| Crystal | Space group | System | Functional | Result |
|---|---|---|---|---|
| Li2CdSiS4 | Pmn21 | - | r2SCAN meta-GGA | vibrational free energy (50 K) 50 meV/atom; vibrational free energy (100 K) 47 meV/atom; vibrational free energy (200 K) 33 meV/atom; vibrational free energy (298 K) 11 meV/atom; vibrational free energy (600 K) -96 meV/atom; vibrational free energy (1000 K) -296 meV/atom |
| AuAsS | Pca21 | absolute temperature 300 K | r²SCAN+rVV10 | frequency below which heat is carried (50%) 37 cm-1; frequency below which heat is carried (90%) 82 cm-1 |
| calcium hexaboride | Pm-3m | - | HSE06+SOC | undoped Seebeck coefficient (300 K) 1 μV/K; undoped Seebeck coefficient (600 K) 4 μV/K; undoped Seebeck coefficient (900 K) 4 μV/K |
| calcium magnesium molybdenum oxide Ca2MgMoO6 | P21/c | - | r2SCAN meta-GGA | rms displacement at 298 K (Ca, a) 0.085 Å; rms displacement at 298 K (Ca, b) 0.082 Å; rms displacement at 298 K (Ca, c) 0.086 Å; rms displacement at 298 K (Mg, a) 0.071 Å; rms displacement at 298 K (Mg, b) 0.069 Å; rms displacement at 298 K (Mg, c) 0.067 Å |